{"formula": "B4 GaN with 4.17% P occupancy of the anion site", "case": "no applied stress, Ga₄₈P₂N₄₆ supercell, polarity inversion in 48 f.u. via the lowest-energy unconstrained route found", "xc": "r2SCAN meta-GGA", "remark": "not checked against measurements", "switching barrier [meV per formula unit]": 113.5}